When an ordered monolayer of the amine C4H11N (R-NH2 → RNH2*, R = butyl) on Al2O3(1-102) (α phase, clean surface) (4.11 molecules per nm², 1 per cell) is calculated with rev-vdW-DF2, the number of gauche defects in the chains is 0 per cell, the average number of bonds between adsorbate and surface, Nb is 1 per molecule and the distance from the adsorbed molecule's N to the surface Al it is bonded to is 2.02 Å.
When a single W atom adsorbed on TiN(111) with a monolayer of NH in the positions the next N layer would occupy is calculated with RPBE (remark: the same calculation in r2SCAN+rVV10 missed its lab check on metal adatoms; the adatom is metastable, as it's lower once it enters or rearranges the surface; it has partly or wholly broken a bond of the surface; an idealized termination), the E_ads (vs. isolated atom, negative = bound) is -5.339 eV.
We ran r²SCAN ΔSCF on r²SCAN+rVV10 geometries on a Si atom (in SiH3; bonded to 3 H, and to 3 Co of the surface) of the adsorbed product of the step SiH3(NiPr2) → SiH3* + NiPr2* on uncovered (0001) face of cobalt (coverage 1.19 per nm²) (remark: not checked against measurements; the product may have lower forms) and found that its ΔBE(Si 2p3/2) vs. Si bonded to 3 H and N in SiH3(NiPr2)(g) (adsorbate-free surface work function added) is -1.74 eV, its initial-state part of the Si 2p3/2 shift (relative to Si bonded to 3 H and N in gaseous SiH3(NiPr2), after adding the adsorbate-free surface's work function) is 1.58 eV and its final-state (screening) part of the Si 2p3/2 shift (relative to Si bonded to 3 H and N in gaseous SiH3(NiPr2), after adding the adsorbate-free surface's work function) is -3.32 eV.
When c-[C(CH2O)CHCHCHCH]* + O* → c-[C(CHO)CHCHCHCH]* + OH* on Pt(111) is calculated with harmonic transition-state theory on rev-vdW-DF2 (remark: this method missed its lab check on barriers), the log₁₀(k1/s⁻¹), forward step, per site with θ = 1 for each adsorbed reactant, T = 200 °C is 2.0, the log₁₀(k1/s⁻¹), forward step, per site with θ = 1 for each adsorbed reactant, T = 300 °C is 4.0, the log₁₀(k1/s⁻¹), forward step, per site with θ = 1 for each adsorbed reactant, T = 400 °C is 5.4 and the base-10 logarithm of the per-site reverse rate constant in s⁻¹ at 300 °C and unit coverages is -0.8.